- ZnSeO3 (space group Pnma), N on O's site, site 8d at 0.19 0.08 0.37: hybrid DFT (HSE06) (3+/2+) thermodynamic transition level above the valence band edge 0.86 eV, (3+/2+) thermodynamic transition level below the conduction band edge 4.31 eV, (0/−) thermodynamic transition level above the valence band edge 1.74 eV, (0/−) thermodynamic transition level below the conduction band edge 3.43 eV